According to DFT-LDA, cubic lead(II) zirconate (Pm$\bar{3}$m, #221) (remark: doubtful) has a directionally averaged hole effective mass (harmonic mean) of 1.622 m_0.
At the DFT (PBEsol) level, rhombohedral LaCo$_3$B$_4$O$_{12}$ (R32, #155) ((0001) biaxial strain, ε = +3%) shows a directionally averaged hole effective mass (harmonic mean) of 2.110 m_0, a strain energy per atom of 20.64 meV atom⁻¹ and an average in-plane stress (tensile positive) of 12.05 GPa.
At the PBE+D3(BJ) level, an atomically thin sheet of InAl$_2$GaSe$_6$ (biaxially strained in plane by +2.4%) shows a directionally averaged hole effective mass (harmonic mean) of 0.570 m_0.
According to revPBE, monoclinic BaPS$_3$ (P2$_1$/c, #14) has a directionally averaged hole effective mass (harmonic mean) of 1.353 m_0.
At the r2SCAN meta-GGA level, In2GeSiO7 (Cm) (remark: doubtful) shows a directionally averaged hole effective mass (harmonic mean) of 1.863 m_0.
At the r2SCAN meta-GGA level, tetragonal KLaZr$_2$O$_6$ (I$\bar{4}$2m, #121) shows a directionally averaged hole effective mass (harmonic mean) of 1.354 m_0.
According to DFT (PBEsol), monoclinic ordered Hf$_{0.25}$Ti$_{0.75}$O$_2$ (P2/m, #10) ((001) biaxial strain, ε = -1%) has a directionally averaged hole effective mass (harmonic mean) of 2.542 m_0, a strain energy per atom of 2.240 meV atom⁻¹ and an average in-plane stress (tensile positive) of -3.096 GPa.
According to r2SCAN+rVV10, orthorhombic tin(II) oxide (Pmn2$_1$, #31) (-3% (010) biaxial strain, out-of-plane dimension fixed) (remark: doubtful) has a directionally averaged hole effective mass (harmonic mean) of 0.913 m_0.
According to revPBE, rhombohedral tetraaluminium tricarbide ((0001) biaxial strain, ε = +4.5%) has a directionally averaged hole effective mass (harmonic mean) of 0.659 m_0, a strain energy per atom of 52.51 meV atom⁻¹ and an average in-plane stress (tensile positive) of 14.67 GPa.
At the DFT (PBEsol) level, an atomically thin sheet of BiSb$_3$Te$_6$ (biaxially strained in plane by +1.5%) (remark: doubtful) shows a directionally averaged hole effective mass (harmonic mean) of 0.554 m_0.
According to DFT-LDA, monoclinic Mg$_2$CdZn$_5$O$_8$ (Cm, #8) ((001) biaxial strain, ε = -1%) has a directionally averaged hole effective mass (harmonic mean) of 0.770 m_0, a strain energy per atom of 1.093 meV atom⁻¹ and an average in-plane stress (tensile positive) of -1.473 GPa.
At the DFT (PBEsol) level, hexagonal lanthanum sesquioxide (P$\bar{3}$m1, #164) ((0001) biaxial strain, ε = +1.5%) shows a directionally averaged hole effective mass (harmonic mean) of 1.706 m_0, a strain energy per atom of 4.866 meV atom⁻¹ and an average in-plane stress (tensile positive) of 3.303 GPa.
At the DFT (PBE) level, CuGaI4 (I-4) (+0.75% biaxial strain in the (001) plane) (remark: doubtful) shows a directionally averaged hole effective mass (harmonic mean) of 1.531 m_0.
At the DFT-LDA level, ZrSnGeSi3N8 (R3m) (+1.2% uniaxial strain along [0001]) shows a directionally averaged hole effective mass (harmonic mean) of 0.433 m_0.
According to DFT-LDA, tetragonal YAlN$_2$ (P4/mmm, #123) has a directionally averaged hole effective mass (harmonic mean) of 0.249 m_0.
At the DFT (PBE) level, tetragonal yttrium orthoniobate (P$\bar{4}$m2, #115) (under 8 GPa) shows a directionally averaged hole effective mass (harmonic mean) of 1.477 m_0.
According to DFT (PBEsol), Zr3Si3N8 (P-6) (remark: doubtful) has a directionally averaged hole effective mass (harmonic mean) of 3.219 m_0.
At the r2SCAN meta-GGA level, rhombohedral YLuO$_3$ (R32, #155) (remark: doubtful) shows a directionally averaged hole effective mass (harmonic mean) of 1.562 m_0.
According to MS2, tetragonal Sn$_5$S$_2$SeTe$_2$ (I4mm, #107) (in the unit cell of Pb$_5$S$_2$SeTe$_2$) has a directionally averaged hole effective mass (harmonic mean) of 0.449 m_0.
According to DFT (PBEsol), HfZrTi2O8 (Imm2) (-0.8% biaxial strain in the (001) plane) has a directionally averaged hole effective mass (harmonic mean) of 1.964 m_0, a strain energy per atom of 1.898 meV atom⁻¹ and an average in-plane stress (tensile positive) of -3.059 GPa.
According to DFT (PBEsol), monoclinic In$_2$GaAl$_3$N$_6$ (Cm, #8) (uniaxial strain ε = +1.6% along [010]) has a directionally averaged hole effective mass (harmonic mean) of 0.484 m_0, a strain energy per atom of 2.214 meV atom⁻¹ and an axial stress under uniaxial loading (tensile positive) of 3.708 GPa.
According to r2SCAN meta-GGA, tetragonal AlBN$_2$ (P$\bar{4}$m2, #115) (remark: doubtful) has a directionally averaged hole effective mass (harmonic mean) of 0.720 m_0.
At the rev-vdW-DF2 level, WMo3Te8 (Pmm2) (-1% uniaxial strain along [100]) (remark: doubtful) shows a directionally averaged hole effective mass (harmonic mean) of 0.659 m_0.
According to r2SCAN meta-GGA, trigonal trigermanium tetranitride (P31c, #159) (remark: doubtful) has a directionally averaged hole effective mass (harmonic mean) of 1.363 m_0.